Computed values

We ran r²SCAN+rVV10 on trigonal Ge2NiF6 (space group P-3) (remark: without LO-TO splitting) and found that its highest optical phonon frequency at Γ is 481 cm⁻¹.